Calculations on a (010) slab of ordered Ga₀.₈Al₀.₂As [Cm] (d_slab = 4.0 Å) with MACE-MPA-0 (machine-learned potential) yield a surface energy of 0.6 J/m².